Calculated properties

* hexagonal close-packed Os, (11-20)-plane biaxial strain: +2%: SevenNet-l3i5 (machine-learned potential) total energy per atom referenced to zero strain 18.93 meV per atom, average in-plane stress (tensile positive) 10.52 GPa